Computed values

Crystal	Case	Functional	Remark	Result
amorphous In-Zn oxide (In:Zn = 5:1)	In atom (bonded to 5 O; 2.97 Å from the defect) at interstitial H (charge -1; as H on metal; nearest metals In at 1.8 Å, In at 2.2 Å, In at 2.8 Å, In at 3.0 Å and In at 3.3 Å)	HSE06 on r2SCAN geometries	such values missed their lab check, which had only other elements; a learned potential made the glass; the structure isn't a minimum in HSE06; usually not the lowest form at this charge	¹¹⁵In quadrupole coupling C_Q (eQV_zz/h) 165 MHz
amorphous In-Zn oxide (In:Zn = 2:1)	In atom (bonded to 5 O; to 6 O without the defect; 2.54 Å from the defect) at an O vacancy (charge +2; the missing O was bonded to 4 In; nearest metals In at 2.1 Å, In at 2.3 Å, In at 2.5 Å, In at 2.6 Å and In at 3.3 Å)	r²SCAN	such values missed their lab check, which had only other elements; a learned potential made the glass	¹¹⁵In quadrupole coupling C_Q (eQV_zz/h) 276 MHz; asymmetry parameter η of the electric field gradient tensor 0.39